Simulation summary

Crystal & Symmetry & System & Method & ρ$_{ph}$(300 K) along the best-conducting direction (r2SCAN, SOC-corrected where applicable) [μΩ-cm] & r2SCAN electrical resistivity anisotropy ratio (max/min, including any SOC correction) & ρ$_{ph}$(77 K) from Ziman's formula (r2SCAN, with any SOC correction) [μΩ-cm] & Temperature coefficient of the phonon-limited resistivity at 300 K [% per K] & r2SCAN Drude scattering time τ of electrons at 300 K, including any SOC correction [fs] & r2SCAN plasma energy including any spin-orbit correction [eV] \\
\hline
Zr$_2$CH$_2$ & P-3m1 & spin-orbit: if heavy & r2SCAN meta-GGA & 7.92 & 1.04 & 0.60 & 0.478 & 32.4 & 4.34 \\